First-principles data

Compound & Case & Theory & Remark & Result \\
\hline
4-atom Ru cluster on the Ti(0001) surface & lowest form found, unreacted with the surface & RPBE & the same calculation in r2SCAN+rVV10 missed its lab check; the slab's magnetism may be an artefact & −E$_{form}$ per atom of the adsorbed cluster, relative to isolated adatoms (positive = stable) -0.05 eV; detachment energy of one atom to an isolated adatom -0.03 eV; E/atom above the bulk metal -0.34 eV; mean adsorption energy per atom relative to free atoms (positive = exothermic) 6.32 eV; E$_{frag}$ (2 + 2 atoms, fragments adsorbed) 0.05 eV \\
5-atom nickel nucleus on α-cristobalite SiO$_2$(101) bearing 4.9 single (non-geminal) silanols per nm² & lowest form found, unreacted with the surface & rev-vdW-DF2 & the same calculation in r2SCAN+rVV10 missed its lab check; may include a change of the surface itself; rests on an intact structure that is metastable against reacting with the surface; a cluster changed between flat and heaped in this method & −E$_{form}$ per atom of the adsorbed cluster, relative to isolated adatoms (positive = stable) 1.22 eV; detachment energy of one atom to an isolated adatom 1.79 eV; E/atom above the bulk metal 2.15 eV; E$_{frag}$ (3 + 2 atoms, fragments adsorbed) 2.54 eV \\
nickel cluster (n = 4) on a monolayer WSe$_2$ support & lowest form found, unreacted with the surface & HSE06+D3(BJ)//r²SCAN+rVV10 & the same calculation in r2SCAN+rVV10 missed its lab check; rests on an intact structure that is metastable against reacting with the surface & −E$_{form}$ per atom of the adsorbed cluster, relative to isolated adatoms (positive = stable) 0.17 eV; mean adsorption energy per atom relative to free atoms (positive = exothermic) 2.09 eV; E$_{frag}$ (2 + 2 atoms, fragments adsorbed) 1.12 eV \\
2-atom Ru cluster on Si(100)-(2×1):F with one F on each dimer atom & lowest form found, including any reaction with the surface & PBEsol & the same calculation in r2SCAN+rVV10 missed its lab check; an atom lies within the surface; it reacts with the surface, and a lower structure may well be missing & −E$_{form}$ per atom of the adsorbed cluster, relative to isolated adatoms (positive = stable) 0.16 eV; E/atom above the bulk metal 1.23 eV; mean adsorption energy per atom relative to free atoms (positive = exothermic) 6.54 eV \\
6-atom Ag nanocluster on a single-layer 1T-HfS$_2$ nanosheet & lowest form found, unreacted with the surface & r²SCAN+rVV10 & this method missed its lab check & −E$_{form}$ per atom of the adsorbed cluster, relative to isolated adatoms (positive = stable) 0.55 eV; detachment energy of one atom to an isolated adatom 1.02 eV; E/atom above the bulk metal 1.14 eV; mean adsorption energy per atom relative to free atoms (positive = exothermic) 2.04 eV; E$_{frag}$ (4 + 2 atoms, fragments adsorbed) 1.61 eV; E$_{frag}$ (3 + 3 atoms, fragments adsorbed) 0.92 eV \\
a 4-atom Cu cluster on bare ZrN(100) & lowest form found, unreacted with the surface & PBEsol & the same calculation in r2SCAN+rVV10 missed its lab check; the flat form isn't level & −E$_{form}$ per atom of the adsorbed cluster, relative to isolated adatoms (positive = stable) 0.68 eV; detachment energy of one atom to an isolated adatom 1.08 eV; E/atom above the bulk metal 1.05 eV; mean adsorption energy per atom relative to free atoms (positive = exothermic) 3.03 eV; E$_{frag}$ (2 + 2 atoms, fragments adsorbed) 0.86 eV \\
Mn 6-atom cluster supported on TiN(111) with a complete NH layer occupying the next layer of N sites & lowest form found, unreacted with the surface & RPBE & the same calculation in r2SCAN+rVV10 missed its lab check; a larger cell may hold a lower, longer shape; rests on an intact structure that is metastable against reacting with the surface; an idealized termination & −E$_{form}$ per atom of the adsorbed cluster, relative to isolated adatoms (positive = stable) 0.17 eV; detachment energy of one atom to an isolated adatom 0.64 eV; mean adsorption energy per atom relative to free atoms (positive = exothermic) 1.71 eV; E$_{frag}$ (4 + 2 atoms, fragments adsorbed) 0.12 eV; E$_{frag}$ (3 + 3 atoms, fragments adsorbed) 0.33 eV \\
5-atom Cu cluster on Ge(100)-(2×1):H with one H on each dimer atom & lowest form found, unreacted with the surface & r²SCAN+rVV10 & this method missed its lab check; an atom lies within the surface; includes the cost of raising sunken adatoms to the surface; rests on an intact structure that is metastable against reacting with the surface & −E$_{form}$ per atom of the adsorbed cluster, relative to isolated adatoms (positive = stable) 0.81 eV \\
4-atom Ta cluster on the W(110) surface & lowest form found, unreacted with the surface & RPBE & the same calculation in r2SCAN+rVV10 missed its lab check & −E$_{form}$ per atom of the adsorbed cluster, relative to isolated adatoms (positive = stable) 0.46 eV; detachment energy of one atom to an isolated adatom 0.78 eV; E/atom above the bulk metal 0.32 eV; mean adsorption energy per atom relative to free atoms (positive = exothermic) 7.15 eV; E$_{frag}$ (2 + 2 atoms, fragments adsorbed) 1.12 eV \\
titanium cluster (n = 6) on a monolayer MoS$_2$ support & lowest form found, unreacted with the surface & PBEsol & the same calculation in r2SCAN+rVV10 missed its lab check; rests on an intact structure that is metastable against reacting with the surface & −E$_{form}$ per atom of the adsorbed cluster, relative to isolated adatoms (positive = stable) 1.49 eV; detachment energy of one atom to an isolated adatom 1.51 eV; E/atom above the bulk metal 1.30 eV; mean adsorption energy per atom relative to free atoms (positive = exothermic) 4.52 eV; E$_{frag}$ (4 + 2 atoms, fragments adsorbed) 2.04 eV; E$_{frag}$ (3 + 3 atoms, fragments adsorbed) -0.17 eV \\
6-atom rhodium nucleus on the clean GaN(10$\bar{1}$0) surface & lowest form found, unreacted with the surface & PBEsol & the same calculation in r2SCAN+rVV10 missed its lab check; a larger cell may hold a lower, longer shape; the flat form isn't level & −E$_{form}$ per atom of the adsorbed cluster, relative to isolated adatoms (positive = stable) 1.27 eV; detachment energy of one atom to an isolated adatom 1.84 eV; E/atom above the bulk metal 1.65 eV; mean adsorption energy per atom relative to free atoms (positive = exothermic) 5.02 eV; E$_{frag}$ (4 + 2 atoms, fragments adsorbed) 2.01 eV; E$_{frag}$ (3 + 3 atoms, fragments adsorbed) 2.13 eV \\
a 2-atom Cu cluster on Al(111) & lowest form found, unreacted with the surface & RPBE & the same calculation in r2SCAN+rVV10 missed its lab check & −E$_{form}$ per atom of the adsorbed cluster, relative to isolated adatoms (positive = stable) 0.17 eV; detachment energy of one atom to an isolated adatom 0.33 eV; E/atom above the bulk metal 0.43 eV; mean adsorption energy per atom relative to free atoms (positive = exothermic) 2.61 eV \\
a 3-atom Ir cluster on Ru(0001), with a full layer of H in fcc hollows & lowest form found, including any reaction with the surface & r²SCAN+rVV10 & this method missed its lab check; it reacts with the surface, and a lower structure may well be missing & −E$_{form}$ per atom of the adsorbed cluster, relative to isolated adatoms (positive = stable) 0.75 eV; E/atom above the bulk metal 1.27 eV; mean adsorption energy per atom relative to free atoms (positive = exothermic) 6.31 eV \\
Mo_2/α-Al$_2$O$_3$(0001) (fluorinated surface, 15.3 bridging F nm⁻²) & lowest form found, unreacted with the surface & HSE06+D3(BJ)//r²SCAN+rVV10 & the same calculation in r2SCAN+rVV10 missed its lab check & −E$_{form}$ per atom of the adsorbed cluster, relative to isolated adatoms (positive = stable) 1.14 eV; detachment energy of one atom to an isolated adatom 2.29 eV; mean adsorption energy per atom relative to free atoms (positive = exothermic) 1.46 eV \\
Nb_6 on one layer of hexagonal BN (h-BN) & lowest form found, unreacted with the surface & HSE06+D3(BJ)//r²SCAN+rVV10 & the same calculation in r2SCAN+rVV10 missed its lab check & −E$_{form}$ per atom of the adsorbed cluster, relative to isolated adatoms (positive = stable) 3.01 eV; mean adsorption energy per atom relative to free atoms (positive = exothermic) 3.92 eV; E$_{frag}$ (4 + 2 atoms, fragments adsorbed) 4.65 eV \\
a 6-atom Ti cluster on bare MgO(100) & lowest form found, unreacted with the surface & PBEsol & the same calculation in r2SCAN+rVV10 missed its lab check & −E$_{form}$ per atom of the adsorbed cluster, relative to isolated adatoms (positive = stable) 2.03 eV; detachment energy of one atom to an isolated adatom 2.31 eV; E/atom above the bulk metal 1.87 eV; mean adsorption energy per atom relative to free atoms (positive = exothermic) 3.95 eV; E$_{frag}$ (4 + 2 atoms, fragments adsorbed) 2.90 eV; E$_{frag}$ (3 + 3 atoms, fragments adsorbed) 3.88 eV \\
cluster of 5 Ti atoms on the clean (100) surface of distorted cubic TaN & lowest form found, unreacted with the surface & PBEsol & the same calculation in r2SCAN+rVV10 missed its lab check; a larger cell may hold a lower, longer shape; rests on an intact structure that is metastable against reacting with the surface; a soft, vacancy-free slab, unlike the real crystal & −E$_{form}$ per atom of the adsorbed cluster, relative to isolated adatoms (positive = stable) 1.11 eV; detachment energy of one atom to an isolated adatom 1.04 eV; E/atom above the bulk metal 0.45 eV; mean adsorption energy per atom relative to free atoms (positive = exothermic) 5.37 eV; E$_{frag}$ (3 + 2 atoms, fragments adsorbed) 1.93 eV \\
a 6-atom Co cluster on Cu(100) & lowest form found, unreacted with the surface & RPBE & the same calculation in r2SCAN+rVV10 missed its lab check & −E$_{form}$ per atom of the adsorbed cluster, relative to isolated adatoms (positive = stable) 0.75 eV; detachment energy of one atom to an isolated adatom 0.84 eV; E/atom above the bulk metal 0.99 eV; mean adsorption energy per atom relative to free atoms (positive = exothermic) 3.36 eV; E$_{frag}$ (4 + 2 atoms, fragments adsorbed) 1.07 eV; E$_{frag}$ (3 + 3 atoms, fragments adsorbed) 1.59 eV \\
cluster of 4 Ag atoms on the clean β-Mo$_2$N(001) surface & lowest form found, unreacted with the surface & r²SCAN+rVV10 & this method missed its lab check; the slab's magnetism may be an artefact & −E$_{form}$ per atom of the adsorbed cluster, relative to isolated adatoms (positive = stable) 0.11 eV; detachment energy of one atom to an isolated adatom 0.50 eV; E/atom above the bulk metal 0.24 eV; mean adsorption energy per atom relative to free atoms (positive = exothermic) 2.94 eV \\
2-atom Mo cluster on the Ag(111) surface & lowest form found, unreacted with the surface & r²SCAN+rVV10 & this method missed its lab check & −E$_{form}$ per atom of the adsorbed cluster, relative to isolated adatoms (positive = stable) 1.07 eV; detachment energy of one atom to an isolated adatom 2.13 eV; E/atom above the bulk metal 2.98 eV; mean adsorption energy per atom relative to free atoms (positive = exothermic) 3.01 eV \\
supported Ta_4 cluster on bare WC(0001), W-terminated & lowest form found, unreacted with the surface & r²SCAN+rVV10 & this method missed its lab check & −E$_{form}$ per atom of the adsorbed cluster, relative to isolated adatoms (positive = stable) 0.66 eV; detachment energy of one atom to an isolated adatom 1.00 eV; E/atom above the bulk metal 0.99 eV; mean adsorption energy per atom relative to free atoms (positive = exothermic) 7.31 eV; E$_{frag}$ (2 + 2 atoms, fragments adsorbed) 1.58 eV \\
a 6-atom Rh cluster on Ta(110) & lowest form found, unreacted with the surface & RPBE & the same calculation in r2SCAN+rVV10 missed its lab check & −E$_{form}$ per atom of the adsorbed cluster, relative to isolated adatoms (positive = stable) -0.09 eV; detachment energy of one atom to an isolated adatom -0.09 eV; E/atom above the bulk metal -1.08 eV; mean adsorption energy per atom relative to free atoms (positive = exothermic) 6.06 eV; E$_{frag}$ (4 + 2 atoms, fragments adsorbed) 0.01 eV; E$_{frag}$ (3 + 3 atoms, fragments adsorbed) 0.01 eV \\
a 4-atom Au cluster on bare β-Si3N4(0001) & lowest form found, unreacted with the surface & r²SCAN+rVV10 & this method missed its lab check; the surface is metastable, as it has a lower form & −E$_{form}$ per atom of the adsorbed cluster, relative to isolated adatoms (positive = stable) 0.62 eV; detachment energy of one atom to an isolated adatom 0.59 eV; E/atom above the bulk metal 0.42 eV; mean adsorption energy per atom relative to free atoms (positive = exothermic) 3.40 eV; E$_{frag}$ (2 + 2 atoms, fragments adsorbed) 0.45 eV \\
3-atom Bi cluster on the Mo(110) surface & lowest form found, unreacted with the surface & PBEsol & the same calculation in r2SCAN+rVV10 missed its lab check & −E$_{form}$ per atom of the adsorbed cluster, relative to isolated adatoms (positive = stable) -0.08 eV; detachment energy of one atom to an isolated adatom -0.16 eV; mean adsorption energy per atom relative to free atoms (positive = exothermic) 4.56 eV \\